Computed values

When a substrate-free ZrO2 film with a thickness of 8 cation layers, cut parallel to the (001) plane of the polar Pca21 crystal (polar axis c, each side gains 2 H2O for every 27 Å² cell, face names follow the film's polarization when cut) is calculated with r2SCAN+rVV10 (remark: not checked against measurements; the film left that phase as it relaxed, and what it became depends on the search), the ECN of cation layer 1 from the P+ surface is 6.7, the ECN of cation layer 2 from the P+ surface is 6.7, the ECN of cation layer 3 from the P+ surface is 6.7, the ECN of cation layer 4 from the P+ surface is 6.7, the ECN of cation layer 5 from the P+ surface is 6.7 and the ECN of cation layer 6 from the P+ surface is 6.7.

We ran rev-vdW-DF2 on the reaction Rh(Me-amd)(CO)* → Rh(Me-amd)* + CO* on Si-terminated MnP-type RhSi(011) (axes b < a < c) (Me-amd: N,N'-dimethylacetamidinate) (remark: this method puts whole depositions too far uphill) and found that its ΔE_rxn (species adsorbed separately) is 0.56 eV.

When Sb-substituted Si3Ge (P-4m2, 3.12% of Ge atoms replaced, dopant density 3.8×10²⁰ cm⁻³) (neutral dopants arranged periodically in an ordered alloy, fixed undoped r2SCAN cell, without spin-orbit interaction) is calculated with TASK on r2SCAN geometries (remark: not checked against measurements), the energy of the conduction valley at 0.33 of the way from Γ to Z relative to the band edge (undoped host) is 0.254 eV and the change on doping in the energy of the conduction valley at 0.33 of the way from Γ to Z relative to the band edge is 0.050 eV.

We ran harmonic transition-state theory on optB88-vdW//rev-vdW-DF2 on the reaction WCl5* + SiI3* → WCl4* + SiClI3* on Si-terminated tetragonal WSi2(112) (remark: the same calculation in rev-vdW-DF2 missed its lab check on barriers; a much lower path may exist; a reactant or product has no intact minimum; further bonds break past the saddle) and found that its log10 of the forward rate constant in site⁻¹ s⁻¹ at 200 °C and unit coverages is 0.2, its log10 of the forward rate constant in site⁻¹ s⁻¹ at 300 °C and unit coverages is 2.4 and its log10 of the forward rate constant in site⁻¹ s⁻¹ at 400 °C and unit coverages is 4.0.

When tris(acetylacetonato)ruthenium adsorbed on a full inhibitor layer of acetic acid (bound by AcOH + OH* → C2H3O2* + H2O; 3.4 per nm²) on a-SiO2 (4.1 OH/nm²) (1.45 nm² slab cell, gas phase at 10 Pa) is calculated with transition-state theory on rev-vdW-DF2//r2SCAN+rVV10 (remark: not checked against measurements; crowded by its periodic images; one patch of a glass that a learned potential made; the slab has a lower form; with estimated vibrations), the log10 θ_eq of the intact molecule at 250 °C, neglecting reactions is -5.9.

We ran r2SCAN+rVV10 on the 180° domain wall on (21-30) in wurtzite Zn0.833Mg0.167O (an IDB* with a kink every 2½ cells, whose step moves those kinks, one random arrangement of 216 sites) (remark: not checked against measurements) and found that its wall energy is 200 mJ/m².

When the reaction SiCl3CH3* → CH3* + SiCl3* on Cu(111) is calculated with harmonic transition-state theory on r2SCAN+rVV10//rev-vdW-DF2 (remark: the same calculation in rev-vdW-DF2 missed its lab check on barriers; a lower path, on which other bonds change too, may exist; only an estimate, as no saddle converged; further bonds break past the saddle), the 200 °C forward rate constant, log10(k/s⁻¹) is 1.4, the 300 °C forward rate constant, log10(k/s⁻¹) is 3.6, the 400 °C forward rate constant, log10(k/s⁻¹) is 5.1, the log₁₀(k_−1/s⁻¹), reverse step, per site with θ = 1 for each reacting adsorbate, T = 300 °C is 4.9 and the log10 of the reaction probability per incident gas molecule at 300 °C is -8.1.

When the Ru(CO)2⁺ + PF3⁻ channel in the electron-impact ion-pair dissociation of gas-phase Ru(CO)2(PF3) is calculated with B2GP-PLYP-D3(BJ)//ωB97X-D3(BJ) (remark: not checked against measurements), the thermodynamic energy threshold E_thr at 0 K is 9.86 eV.

When the gas-phase reaction W(NH2)5 → W(NH2)4 + NH2 is calculated with a collision-limit estimate on PBE0-D3(BJ) (remark: not checked against measurements; a ground state's spin is unsure), the upper bound on log10(k∞/s⁻¹) at 200 °C is -19.0, the upper bound on log10(k∞/s⁻¹) at 300 °C is -12.7 and the upper bound on log10(k∞/s⁻¹) at 400 °C is -8.3.

We ran scalar-relativistic r2SCAN on the isolated neutral H–Li diatomic system (most stable electronic state found within the spin-unrestricted approach) (remark: spin-contaminated, so the true ground state's may differ) and found that its number of unpaired electrons (n_α − n_β) at r = 0.125 Å is 0.00, its number of unpaired electrons (n_α − n_β) at r = 0.15 Å is 0.00, its number of unpaired electrons (n_α − n_β) at r = 0.2 Å is 0.00, its number of unpaired electrons (n_α − n_β) at r = 0.25 Å is 0.00, its number of unpaired electrons (n_α − n_β) at r = 0.3 Å is 0.00 and its number of unpaired electrons (n_α − n_β) at r = 0.35 Å is 0.00.

We ran ωB97M(2)//PBE0-D3(BJ) on the gas-phase reaction TiF3Cl → TiF2Cl + F and found that its ΔH_diss(298 K) of the bond is 541.7 kJ mol⁻¹.

When the gas-phase reaction HfCl4 + SiH3OSiOSiH3 → Hf(SiCl(OSiH3)2)Cl3 (second reactant: a molecular model of a twofold Si, which is a silylene; surface modeled: silica) is calculated with ωB97X-D3(BJ), the entropy of the singlet transition state for step 1 of 2 relative to the separated reactants at 298 K and 1 bar is -168.4 J/(mol K) and the ΔZPVE (TS minus isolated reactants, singlet PES, step 1 of 2) is 3.2 kJ mol⁻¹.